Na3Rh4Ge4 (space group I-43m) | r²SCAN | E_f -0.49 eV atom⁻¹